{"compound": "Mg₅MnS₆", "space_group": "C2/m, monoclinic", "method": "r2SCAN and HSE06", "strongest infrared line [cm-1]": 234, "strongest infrared line's intensity [km/mol]": 1594, "total infrared intensity [km/mol]": 6689, "highest polar longitudinal frequency [cm-1]": 397}
{"compound": "MgNiGe2O6", "space_group": "C2/c", "method": "r2SCAN+U and HSE06", "strongest infrared line [cm-1]": 740, "strongest infrared line's intensity [km/mol]": 939, "total infrared intensity [km/mol]": 5686, "highest polar longitudinal frequency [cm-1]": 890}
{"compound": "CuGeIrS4", "space_group": "Imma", "method": "r2SCAN", "strongest infrared line [cm-1]": 255, "strongest infrared line's intensity [km/mol]": 266, "total infrared intensity [km/mol]": 1010, "highest polar longitudinal frequency [cm-1]": 401}
{"compound": "Cd₂TeSe", "space_group": "I4̄2d, tetragonal", "method": "r2SCAN+rVV10 and r2SCAN", "strongest infrared line [cm-1]": 149, "strongest infrared line's intensity [km/mol]": 147, "total infrared intensity [km/mol]": 579, "highest polar longitudinal frequency [cm-1]": 197, "experiment": "CdSe0.5Te0.5 (alloy, wurtzite, P63mc): zone-centre LO phonon = 157 cm⁻¹ (single crystal, 300 K, CdTe-like mode, average of A1 and E1, far-infrared reflectivity)"}
{"compound": "Ba2BiInS5", "space_group": "Cmc21", "method": "r2SCAN+rVV10 and r2SCAN", "strongest infrared line [cm-1]": 109, "strongest infrared line's intensity [km/mol]": 789, "total infrared intensity [km/mol]": 3960, "highest polar longitudinal frequency [cm-1]": 347}
{"compound": "Lu₂MgS₄", "space_group": "Fd3̄m, cubic", "method": "r2SCAN", "strongest infrared line [cm-1]": 190, "strongest infrared line's intensity [km/mol]": 1816, "total infrared intensity [km/mol]": 3103, "highest polar longitudinal frequency [cm-1]": 369}
{"compound": "Ba₂LaRuO₆", "space_group": "R3̄, rhombohedral", "method": "r2SCAN and HSE06", "strongest infrared line [cm-1]": 491, "strongest infrared line's intensity [km/mol]": 5114, "total infrared intensity [km/mol]": 13700, "highest polar longitudinal frequency [cm-1]": 694}
{"compound": "Eu(SO₄)(OH)", "space_group": "P2₁/c, monoclinic", "method": "r2SCAN and HSE06", "strongest infrared line [cm-1]": 1139, "strongest infrared line's intensity [km/mol]": 1090, "total infrared intensity [km/mol]": 6435, "highest polar longitudinal frequency [cm-1]": 3679}
{"compound": "MnVF4", "space_group": "Cmmm", "method": "r2SCAN+U and HSE06", "strongest infrared line [cm-1]": 400, "strongest infrared line's intensity [km/mol]": 402, "total infrared intensity [km/mol]": 1422, "highest polar longitudinal frequency [cm-1]": 532}
{"compound": "CuZrF6", "space_group": "P-1", "method": "r2SCAN and HSE06", "strongest infrared line [cm-1]": 494, "strongest infrared line's intensity [km/mol]": 810, "total infrared intensity [km/mol]": 2962, "highest polar longitudinal frequency [cm-1]": 659}
{"compound": "Pt₂ZrO₆", "space_group": "P3̄1m, trigonal", "method": "r2SCAN", "strongest infrared line [cm-1]": 522, "strongest infrared line's intensity [km/mol]": 5014, "total infrared intensity [km/mol]": 9496, "highest polar longitudinal frequency [cm-1]": 697}
{"compound": "MnZrS₃", "space_group": "P2₁/m, monoclinic", "method": "r2SCAN and PBEsol+U", "strongest infrared line [cm-1]": 235, "strongest infrared line's intensity [km/mol]": 540, "total infrared intensity [km/mol]": 2591, "highest polar longitudinal frequency [cm-1]": 374}
{"compound": "SrSi(PO₄)₂", "space_group": "C2/m, monoclinic", "method": "r2SCAN", "strongest infrared line [cm-1]": 991, "strongest infrared line's intensity [km/mol]": 1845, "total infrared intensity [km/mol]": 9657, "highest polar longitudinal frequency [cm-1]": 1268}
{"compound": "CaRu₂O₆", "space_group": "Pnma, orthorhombic", "method": "r2SCAN and HSE06", "strongest infrared line [cm-1]": 162, "strongest infrared line's intensity [km/mol]": 3703, "total infrared intensity [km/mol]": 21693, "highest polar longitudinal frequency [cm-1]": 807}
{"compound": "InAsS3", "space_group": "Pnma", "method": "r2SCAN+rVV10 and r2SCAN", "strongest infrared line [cm-1]": 153, "strongest infrared line's intensity [km/mol]": 820, "total infrared intensity [km/mol]": 2228, "highest polar longitudinal frequency [cm-1]": 366}
{"compound": "Ag₂SiTe₃", "space_group": "Cmc2₁, orthorhombic", "method": "r2SCAN+rVV10 and r2SCAN", "strongest infrared line [cm-1]": 272, "strongest infrared line's intensity [km/mol]": 311, "total infrared intensity [km/mol]": 998, "highest polar longitudinal frequency [cm-1]": 378}